CaCu5 (space group P6/mmm), (0001) plane strained biaxially by +0.5% by PBEsol (remark: doubtful) → energy difference ΔE with respect to the unstrained lattice 0.246 meV atom⁻¹
HfTa3Si4 (space group Pmmn) by SCAN (remark: doubtful: it includes the strain energy of another functional's geometry) → enthalpy of formation -0.27 eV per atom
Re2S3Te (space group P3m1) by PBE → electronic DOS in a window of about ±0.2 eV centered on the Fermi energy 0.723 states/eV per atom, spin polarization around the Fermi energy 17.38 %, maximum site-projected spin moment 0.383 μB
Al8Se5S3 (space group P3m1) by PBE+D3(BJ) → atomic volume 23.3 Å3/atom
PrCrB4 (space group Pbam) by PBE → enthalpy of formation -0.50 eV per atom
1T-PtSe2 by r2SCAN+D3(BJ)-ATM (remark: doubtful: it relaxed to a cell whose proportions differ from the given one's by over 8%) → electronic DOS in a window of about ±0.2 eV centered on the Fermi energy 0.071 states/eV per atom
PNbO4 (space group Cmcm) by SevenNet-0 (machine-learned potential) → atomic volume 11.6 Å3/atom
Mn3Co3Pt2 (space group P4mm) by PBE (remark: not the ground state) → spin polarization around the Fermi energy -35.83 %, maximum site-projected spin moment 3.476 μB